First-principles data

formula; functional; heat of formation per weight by the RPA [kJ/g]
MnP-type NiSi; derived from the RPA on formation and cohesion (on PBEsol's orbitals); 0.907